Calculated properties

[transition-state theory on r²SCAN+rVV10 (no better than guessing on published processes)] pristine TiN(100) compared to amorphous Si3N4 bearing NH2 (4.3 nm⁻²) and NH (4.3 nm⁻²), initial uptake of bis(ethylcyclopentadienyl)ruthenium after the inhibitor thiophene (100 Pa; a full layer wherever it stays), precursor at 10 Pa (remark: this method missed its lab check on sticking probabilities; first steps on ideal surfaces, not a film's selectivity; one patch of a glass that a learned potential made; the limits are for a further step that takes 1 s or no time; the slab has a lower form; this approach missed its lab check on selectivity): lower limit of log10 of the uptake rate on TiN(100) over that on Si3N4 (150 °C) = 16.6, lower limit of log10 of the uptake rate on TiN(100) over that on Si3N4 (250 °C) = 13.5, upper limit of log10 of the uptake rate on TiN(100) over that on Si3N4 (150 °C) = 21.8, upper limit of log10 of the uptake rate on TiN(100) over that on Si3N4 (250 °C) = 17.7